Computed values

PBEsol run on TiNiGe2 [Pmn21, no. 31], -1.5% uniaxial strain along [100] finished: longest distance from Ti to its first shell of neighbours = 2.646 Å, mean transverse strain = 0.679 %
PBE run on ordered BaZr0.5Ti0.5O3 [Pmm2, no. 25], +1% biaxial strain in the (010) plane finished: longest distance from Ti to its first shell of neighbours = 2.098 Å, strain normal to the (010) plane = -0.625 %
PBEsol run on TiTaNbN3 [Imm2, no. 44] finished: longest distance from Ti to its first shell of neighbours = 2.164 Å
PBE run on Ti3SiO8 [C2/m, no. 12], +1.6% biaxial strain in the (001) plane finished: longest distance from Ti to its first shell of neighbours = 2.009 Å, strain normal to the (001) plane = -1.758 %
PBE run on Pb2HfTiS6 [Pmm2], at 4 GPa finished: longest distance from Ti to its first shell of neighbours = 2.462 Å, change in volume = -11.02 %
PBEsol run on ordered SrHf0.5Ti0.5O3 [Pmm2, no. 25], +2.25% uniaxial strain along [100] finished: longest distance from Ti to its first shell of neighbours = 2.203 Å, mean transverse strain = -0.488 %
r2SCAN+D3(BJ) run on TiOCl [Pmmn, no. 59], -1.5% biaxial strain in the (001) plane finished: longest distance from Ti to its first shell of neighbours = 2.072 Å, strain normal to the (001) plane = 1.723 %
PBE run on ordered Hf0.25Zr0.25Ti0.5O2 [C222, no. 21], +4.5% biaxial strain in the (001) plane finished: longest distance from Ti to its first shell of neighbours = 2.034 Å, strain normal to the (001) plane = -5.219 %
PBEsol run on Ba2SrTi3O9 [Amm2, no. 38], +0.8% biaxial strain in the (001) plane finished: longest distance from Ti to its first shell of neighbours = 2.124 Å, strain normal to the (001) plane = -0.430 %
PBE run on TaTiRe2 [P2/m], -0.5% biaxial strain in the (001) plane finished: longest distance from Ti to its first shell of neighbours = 2.789 Å, strain normal to the (001) plane = 0.525 %
PBEsol run on HfTiN [Cmmm, no. 65] finished: longest distance from Ti to its first shell of neighbours = 2.094 Å
PBE run on TiGeSi [Fdd2, no. 43], at 1.5 GPa finished: longest distance from Ti to its first shell of neighbours = 2.837 Å, change in volume = -1.170 %
PBEsol run on ZrTiGe2 [Pmma], +1% biaxial strain in the (001) plane finished: longest distance from Ti to its first shell of neighbours = 3.077 Å, strain normal to the (001) plane = -1.483 %
PBE run on ordered Zr0.5Ti0.5H [Pmmm, no. 47], +1% biaxial strain in the (010) plane finished: longest distance from Ti to its first shell of neighbours = 1.902 Å, strain normal to the (010) plane = -0.819 %
PBEsol run on ordered Hf0.25Ti0.75O2 [Cmmm, no. 65], +0.5% biaxial strain in the (001) plane finished: longest distance from Ti to its first shell of neighbours = 2.025 Å, strain normal to the (001) plane = -0.314 %
PBEsol run on TiO2 [Pnma] finished: longest distance from Ti to its first shell of neighbours = 1.981 Å
PBE run on Ti2IrPtSi4 [Pm, no. 6], -0.5% uniaxial strain along [010] finished: longest distance from Ti to its first shell of neighbours = 2.810 Å, mean transverse strain = 0.162 %
PBEsol run on Ti2ZnSn [Pmmm, no. 47], at 3 GPa finished: longest distance from Ti to its first shell of neighbours = 2.982 Å, change in volume = -2.383 %
PBEsol run on TiPtSi2 [Pm, no. 6], +1% uniaxial strain along [100] finished: longest distance from Ti to its first shell of neighbours = 3.055 Å, mean transverse strain = -0.430 %
PBE run on CaTi2O5 [Pmmn, no. 59], at 15 GPa finished: longest distance from Ti to its first shell of neighbours = 2.025 Å, change in volume = -19.34 %
PBEsol run on WTiO4 [Cmmm, no. 65], +0.5% uniaxial strain along [001] finished: longest distance from Ti to its first shell of neighbours = 1.995 Å, mean transverse strain = -0.147 %
PBEsol run on TiSi2O6 [C2, no. 5], +1% biaxial strain in the (100) plane finished: longest distance from Ti to its first shell of neighbours = 1.806 Å, strain normal to the (100) plane = -0.273 %
r2SCAN run on HfNb2TiC4 [C2/m], -1% biaxial strain in the (100) plane finished: longest distance from Ti to its first shell of neighbours = 2.215 Å, strain normal to the (100) plane = 0.602 %
r2SCAN run on HfTiSi2O8 [Pmmm] finished: longest distance from Ti to its first shell of neighbours = 2.017 Å